According to MS2, BiBa6B3S12 (P2_1/c) has a calculated band gap of 2.92 eV.